Crystal & Functional & Remark & Adsorption energy at the step foot, relative to the free atom (negative = bound) [eV] \\
\hline
a single Al adatom at an A step (with a square microfacet), with Mn in every second site of its edge, of Al(111) & RPBE & the same calculation in r2SCAN+rVV10 missed its lab check on metal adatoms; the adatom is partly embedded, or the surface buckles under it; the added element's arrangement is assumed & -2.994 \\
lone rhodium adatom at a B step on Rh(111) whose edge has titanium in every second site & RPBE & the same calculation in r2SCAN+rVV10 missed its lab check on metal adatoms; the adatom is metastable, as it's lower once it enters or rearranges the surface; the added element's arrangement is assumed & -4.621 \\
a single Ir adatom at an A step (with a square microfacet), with Ni in every second site of its edge, of Ir(111) & r2SCAN+rVV10 & this method missed its lab check on metal adatoms; the adatom is metastable, as it's lower once it enters or rearranges the surface; the slab's magnetism may be an artefact; the added element's arrangement is assumed & -6.950 \\
single Ru adatom at an A step (with a square microfacet), with Sb in every third site of its edge, of Ru(0001) & r2SCAN+rVV10 & this method missed its lab check on metal adatoms; the adatom is metastable, as it's lower once it enters or rearranges the surface; functionals disagree on its spin; the slab's magnetism may be an artefact; the added element's arrangement is assumed & -6.296 \\